First-principles data

formula & symmetry & system & method & remark & result \\
\hline
bare Ir(111) & - & ordered monolayer of the thiol C11H24S (R-SH → RS* + ½ H2, R = undecyl) & r2SCAN+rVV10 on rev-vdW-DF2 geometries & not checked against measurements; a thicker slab probably binds a little more strongly; a small difference, which magnifies errors & energy change per molecule added on taking the packing density from 3.93 to 4.49 per nm² (negative if energy is released) -2.1 eV; energy change per molecule added on taking the packing density from 4.49 to 5.24 per nm² (negative if energy is released) -1.4 eV \\
boron nitride & F-43m & defect pair of a C atom occupying a B lattice site and a Mg atom occupying a B lattice site, charge state -2 & r²SCAN & - & Bader charge of one N atom 0.9 Å from the defect center -1.92 e; Bader charge of one N atom 1.9 Å from the defect center -1.82 e; Bader charge of one B atom 2.0 Å from the defect center 2.20 e; Bader charge of one N atom 2.2 Å from the defect center -2.24 e; Bader charge of one B atom 2.3 Å from the defect center 2.19 e; average Bader charge of 2 N atoms 2.4 Å from the defect center -2.19 e \\
hydroxylated α-cristobalite SiO2(101) (single silanols, 4.9 OH/nm²) & - & reaction Sn-O-H* + SiH(NMe2)3 → Sn-O-SiH(NMe2)2* + HNMe2 (next cycle's ligand exchange; following O-H* + SnCl4 → O-SnCl3* + HCl and then O-SnCl3* + H2O → O-SnCl2(OH)* + HCl and then O-SnCl2(OH)* + H2O → O-SnCl(OH)2* + HCl and then O-SnCl(OH)2* + H2O → O-Sn(OH)3* + HCl; the grafted Sn is bonded to one O and one OH of the surface), lateral cell size 1.63 nm² & r2SCAN+rVV10 & the starting surface has a lower form & top of the slab's occupied states referenced to vacuum after the step once any gaseous product has left -5.55 eV; energy of the slab's lowest unoccupied state relative to the vacuum level after reaction and removal of any gas-phase product -1.53 eV; post-step minus pre-step surface dipole moment per cell (outward positive, any released gas excluded) 0.65 e Å \\
Ni3Al & Pm-3m & I trapped at a vacancy of Al, I next to 12 Ni & r²SCAN & not checked against measurements; run without spin, though r2SCAN would give the crystal moments; the lowest interstitial has a host atom off its site, which may take a high barrier to reach; in the undisturbed crystal it would dissolve less, bind to vacancies much more strongly and perhaps move faster; the small cell strains the interstitial, raising its energy & Eb of interstitial I to the vacancy (no ZPE, Eb > 0 for attraction) 6.50 eV; E_bind(I_i–vacancy) incl. ZPE (attraction positive) 6.50 eV \\